r²SCAN gives MnCoGe2 (Cmcm, no. 63) a calculated E_g of 0.00 eV.